{"compound": "AlCuLu", "space_group": "P-62m", "method": "DFT (r2SCAN)", "formation energy [eV/atom]": -0.49}
{"compound": "LiNiMn2F7", "space_group": "P-1", "method": "r2SCAN+U", "formation energy [eV/atom]": -2.76}
{"compound": "Be2H7P3O7", "space_group": "P1", "method": "DFT-PBE", "formation energy [eV/atom]": -1.38}
{"compound": "LuNi2Pb", "space_group": "Fm-3m", "method": "DFT (r2SCAN)", "formation energy [eV/atom]": -0.26}
{"compound": "Cs3P7", "space_group": "Cm", "method": "r2SCAN+rVV10", "formation energy [eV/atom]": -0.51}
{"compound": "Mg2RbIO6", "space_group": "P-31m", "method": "DFT-PBE", "formation energy [eV/atom]": -1.57}
{"compound": "Pb6MgPr", "space_group": "Fm-3m", "method": "DFT (r2SCAN)", "formation energy [eV/atom]": -0.22}
{"compound": "TaRuK2O6", "space_group": "P63/mmc", "method": "DFT (r2SCAN)", "formation energy [eV/atom]": -2.17}
{"compound": "Sn2Cs3Br9", "space_group": "P3m1", "method": "r2SCAN+rVV10", "formation energy [eV/atom]": -1.42}
{"compound": "GaAlP2O8", "space_group": "C2", "method": "DFT (r2SCAN)", "formation energy [eV/atom]": -2.58}
{"compound": "Ba4Ta2O9", "space_group": "P-3m1", "method": "DFT-PBEsol", "formation energy [eV/atom]": -3.01}
{"compound": "TaK2SbO6", "space_group": "C2/m", "method": "DFT (r2SCAN)", "formation energy [eV/atom]": -2.32}